First-principles data

crystal; space group; case; method; remark; result
F on O's site in amorphous In-Ga oxide (In:Ga = 2:1); -; at an O site originally bonded to Ga at 1.92 Å, Ga at 1.93 Å, In at 2.12 Å, In at 2.17 Å, Fermi level at the conduction band minimum, against ½F2 and ½O2; hybrid DFT (HSE06); "a learned potential made the glass; not checked against measurements; one site in one model"; "E_f (q = +1) -0.76 eV; E_f (q = -1) 2.23 eV"
amorphous In-Ga-Zn oxide (In:Ga:Zn = 1:3:2); -; "Ga atom (bonded to 4 O; 3.95 Å from the defect) at interstitial H (charge +1; as a hydroxyl; nearest metals Ga at 2.4 Å, Zn at 2.5 Å, Ga at 2.9 Å, In at 3.0 Å and In at 3.0 Å)"; DFT (r2SCAN); "not checked against measurements; a learned potential made the glass; without the cell's charged background, about 0.2 eV higher per unit of positive charge; with the core hole its sign may differ"; "initial-state Ga 1s binding energy relative to the average for gallium in the defect-free film 0.07 eV; initial-state chemical shift of the Ga 1s XPS binding energy from the same atom's defect-free value 0.12 eV"
cubic scandium trialuminide; Pm3̄m, no. 221; B at a vacancy trap on the Al sublattice, B adjacent to 4 Al and 4 Sc, including the cost of creating the vacancy, alpha-rhombohedral boron as B source, elemental reservoir for the removed Al; r²SCAN+rVV10 on rescaled r²SCAN geometries; not checked against measurements; solution energy without ZPE correction 2.30 eV
diamond cubic silicon; Fd3̄m, no. 227; interstitial germanium atom (Geᵢ), charge +1, spin 1/2, about C3v symmetry, nucleus: Ge with 7 Si at 2.46 to 2.71 Å, part of the defect and with the most spin; r²SCAN on HSE06 geometries; "this charge is never the stable one; probably depends on the cell's size; the isotropic part lacks core polarization"; "isotropic hyperfine coupling A_iso of the ⁷³Ge nucleus -4.31 MHz; b(⁷³Ge) (hyperfine tensor with A∥ = a + 2b) -10.0 MHz"
hexagonal gallium nitride; -; oxygen substitutional on nitrogen (O_N), charge state +1, free-carrier scattering neglected, directionally averaged; PBEsol (partly with r²SCAN force constants) + T-matrix and Boltzmann transport; "the same calculation in r2SCAN missed its lab check on dopants that give free carriers; the defect's scattering is probably a little low"; "threshold defect concentration (10% decrease in lattice thermal conductivity κ_lat, 300 K) 4.5e+19 cm^-3; threshold defect concentration (50% decrease in lattice thermal conductivity κ_lat, 300 K) 9.3e+20 cm^-3"
gaseous [CoI2]2; -; -; ωB97M-V//PBE0-D3(BJ); "spin-contaminated; a ground state's spin is unsure"; energy of the septet relative to the singlet 2.7 kJ/mol
disordered RuO₂/Ru(0001) with 3.8 OH nm⁻², a stand-in for ruthenium's native oxide; -; "reaction Ru(tmm)(CO)3 → Ru(tmm)(CO)2* + CO (Ru(tmm)(CO)3 = tricarbonyl(trimethylenemethane)ruthenium) at a full inhibitor layer of (dimethylamino)trimethylsilane (bound by SiMe3(NMe2) + H* → SiC3H9* + C2H7N; 2.5 per nm²), 1.57 nm² supercell"; rev-vdW-DF2//r²SCAN+rVV10; "not checked against measurements; a surface atom is drawn up, over an unknown barrier; its electronic state is in doubt; one patch of a glass that a learned potential made"; reaction energy from the separated reactants to the separated products 1.93 eV
gaseous SnH3I⁻; -; doublet, anion of: trihydridoiodotin; ωB97X-D3(BJ); -; "Sn Hirshfeld charge -0.01 e; lowest H Hirshfeld atomic charge -0.17 e; maximum H partial atomic charge (Hirshfeld) -0.14 e; I Hirshfeld charge -0.54 e; Hirshfeld spin on Sn 0.55; lowest Hirshfeld spin population on a single H atom 0.03"
polar orthorhombic (Pca21) Hf₀.₅Zr₀.₅O₂ with Gd on 3.12% of the cation sites and Ta on 3.12% of the cation sites; -; no applied stress, one SQS realization with cell contents Hf₁₅Zr₁₅GdTaO₆₄; DFT-PBEsol; not checked against measurements; "isotropic aggregate bulk modulus, (KV + KR)/2 210 GPa; Hill average of the shear modulus, μH 106 GPa"
the gas-phase reaction NH3 → NH2 + H; -; -; a collision-limit estimate on r²SCAN-D4//PBE0-D3(BJ) with Lindemann falloff; not checked against measurements; decadic logarithm of the maximum rate coefficient in s⁻¹ at 300 °C in 100 Pa of N₂ -28.1
rock-salt TiN; Fm-3m; H migration by the interstitial mechanism, path: the lowest for long-range travel; DFT (r2SCAN); "a rival form or path lies close; not checked against measurements"; "minimum eigenvalue of ΔPij = Pij(saddle) − ⟨Pij(ground state)⟩, averaged over orientations, P being the elastic dipole tensor (positive for expansion) -0.1 eV; ΔP2 (ΔP1 ≤ ΔP2 ≤ ΔP3), principal values of the saddle-point elastic dipole minus the orientation-averaged ground-state dipole, positive = expansive 0.5 eV; largest principal value of the saddle-point elastic dipole tensor relative to the orientationally averaged ground-state dipole tensor (positive for lattice expansion) 0.5 eV"
low-density a-InGaZnO₄ model with ρ = 5.24 g·cm⁻³; -; Ga atom (bonded to 4 O at 1.81 to 1.88 Å), quenched, defect-free, sample ID 8; LAK on r²SCAN geometries; "such values missed their lab check; a learned potential made the glass"; nuclear quadrupole coupling constant C_Q of ⁷¹Ga 16.0 MHz